DFT results

Compound & Symmetry & Case & Method & Remark & Result \\
\hline
Pb2Sn2SeTe3 & R3m & -0.5% biaxial strain in the (0001) plane & PBEsol & - & strain energy 0.337 meV/atom; average in-plane normal stress (+ tensile, − compressive) -0.342 GPa \\
InN3ScY & No. 44 & -1% biaxial strain in the (001) plane & r²SCAN & - & strain energy 3.433 meV/atom; average in-plane normal stress (+ tensile, − compressive) -4.071 GPa \\
GeSi7 & No. 121 & +2% biaxial strain in the (001) plane & r²SCAN & - & strain energy 8.781 meV/atom; average in-plane normal stress (+ tensile, − compressive) 3.395 GPa \\
Al2BeSeTe3 & No. 1 & -3% uniaxial strain along [100] & PET-MAD-S 1.6 (machine-learned potential) & - & strain energy 3.344 meV/atom; σ (uniaxial, tension positive) -1.260 GPa \\
Ba2Br2MgS2 & No. 139 & +1% biaxial strain in the (100) plane & r²SCAN & - & strain energy 1.369 meV/atom; average in-plane normal stress (+ tensile, − compressive) 0.730 GPa \\
indium(I) sulfide (In2S) & No. 63 & -4.5% biaxial strain in the (001) plane & PET-OMat-S (machine-learned potential) & - & strain energy 30.65 meV/atom; average in-plane normal stress (+ tensile, − compressive) -4.953 GPa \\
wurtzite zinc telluride & No. 186 & +4.5% uniaxial strain along [0001], other dimensions held & LDA & - & strain energy 16.50 meV/atom; σ (uniaxial, tension positive) 4.533 GPa \\
1T-palladium diselenide & No. 164 & +1% uniaxial strain along [0001] & MACE-MPA-0 (machine-learned potential) & - & strain energy 0.206 meV/atom; σ (uniaxial, tension positive) 0.310 GPa \\
hexagonal diamond silicon & - & +1% uniaxial strain along [0001], other dimensions held & PBEsol & - & strain energy 1.254 meV/atom; σ (uniaxial, tension positive) 2.069 GPa \\
Al2In2N7Sc3 & No. 166 & -2% biaxial strain in the (0001) plane & r²SCAN & - & strain energy 14.60 meV/atom; average in-plane normal stress (+ tensile, − compressive) -11.17 GPa \\
InAl2P3 & I-4m2 & +3% uniaxial strain along [001], other dimensions held & GFN1-xTB (tight binding) & - & strain energy 5.964 meV/atom; σ (uniaxial, tension positive) 2.736 GPa \\
zirconium triselenide (ZrSe3) & No. 11 & +1% uniaxial strain along [010] & r²SCAN+D3(BJ) & - & strain energy 0.915 meV/atom; σ (uniaxial, tension positive) 1.215 GPa \\
MnAl & Pm-3m & -1% biaxial strain in the (111) plane & HSE06 & doubtful & strain energy 2.770 meV/atom \\
Cs2AgAuTe2 & P-6m2 & +1% uniaxial strain along [0001], other dimensions held & r²SCAN & - & strain energy 0.386 meV/atom; σ (uniaxial, tension positive) 0.330 GPa \\
AlGa2InSb4 & No. 111 & +2% biaxial strain in the (001) plane, other dimensions held & PBEsol & - & strain energy 7.256 meV/atom; average in-plane normal stress (+ tensile, − compressive) 1.889 GPa \\
AlAs4Ga2In & No. 25 & -0.8% biaxial strain in the (001) plane & r²SCAN+D3(BJ) & - & strain energy 1.079 meV/atom; average in-plane normal stress (+ tensile, − compressive) -0.915 GPa \\
MoSe2Te6W3 & No. 156 & +2.4% uniaxial strain along [1-100] & rVV10 & - & strain energy 5.295 meV/atom; σ (uniaxial, tension positive) 2.757 GPa \\
CdHgS3SeZn2 & No. 38 & +2.25% biaxial strain in the (100) plane & Stillinger-Weber (force field) & - & strain energy 8.666 meV/atom; average in-plane normal stress (+ tensile, − compressive) 2.630 GPa \\
GeN4SiZn2 & No. 121 & -1% uniaxial strain along [001] & optB86b-vdW & - & strain energy 0.691 meV/atom; σ (uniaxial, tension positive) -1.934 GPa \\
NOP & No. 9 & -1.5% biaxial strain in the (001) plane & PBEsol & - & strain energy 1.663 meV/atom; average in-plane normal stress (+ tensile, − compressive) -1.092 GPa \\
Ge3Sn & No. 115 & +2.25% shear strain between [110] and [001] & PET-MAD-S 1.6 (machine-learned potential) & - & strain energy 1.477 meV/atom; τ 0.806 GPa \\
Mg3O8Si2Zn & No. 8 & +3% uniaxial strain along [001], other dimensions held & r²SCAN & - & strain energy 8.433 meV/atom; σ (uniaxial, tension positive) 9.897 GPa \\
moganite (SiO2) & C2/c & -1.5% biaxial strain in the (100) plane & PET-OMat-S (machine-learned potential) & - & strain energy 0.877 meV/atom; average in-plane normal stress (+ tensile, − compressive) -0.765 GPa \\
AlGa3O8Zn2 & No. 166 & +3% biaxial strain in the (0001) plane & SevenNet-l3i5 (machine-learned potential) & - & strain energy 19.82 meV/atom; average in-plane normal stress (+ tensile, − compressive) 9.623 GPa \\
Mg3O7Zn4 & No. 160 & +2% biaxial strain in the (0001) plane & PBEsol & - & strain energy 7.266 meV/atom; average in-plane normal stress (+ tensile, − compressive) 4.846 GPa \\
Ca2Cl3O2 & No. 12 & -1% uniaxial strain along [100] & MACE-MPA-0 (machine-learned potential) & doubtful: it relaxed to a cell whose proportions differ from the given one's by over 8% & strain energy 0.244 meV/atom; σ (uniaxial, tension positive) -0.342 GPa \\
inverse perovskite Ca3OSn & - & -3% uniaxial strain along [111] & r²SCAN+SOC & - & strain energy 8.076 meV/atom; σ (uniaxial, tension positive) -4.005 GPa \\
S2Sn5Te3 & No. 8 & +1% biaxial strain in the (001) plane & SevenNet-0 (machine-learned potential) & doubtful: it relaxed to a cell whose proportions differ from the given one's by over 8% & strain energy -3.738 meV/atom; average in-plane normal stress (+ tensile, − compressive) 0.423 GPa \\
4H-tin(IV) sulfide & - & +4.5% biaxial strain in the (0001) plane & r²SCAN+D3(BJ) & - & strain energy 41.77 meV/atom; average in-plane normal stress (+ tensile, − compressive) 6.082 GPa \\
AsCa2Rh3 & No. 166 & +1% biaxial strain in the (0001) plane & PET-OMAD-S (machine-learned potential) & - & strain energy 2.284 meV/atom; average in-plane normal stress (+ tensile, − compressive) 2.093 GPa \\
niobium diphosphide (NbP2) & No. 12 & +2.4% uniaxial strain along [010] & PBEsol & - & strain energy 6.611 meV/atom; σ (uniaxial, tension positive) 5.486 GPa \\
SeTeZn2 & No. 160 & +2% biaxial strain in the (0001) plane & SevenNet-0 (machine-learned potential) & - & strain energy 5.402 meV/atom; average in-plane normal stress (+ tensile, − compressive) 1.621 GPa \\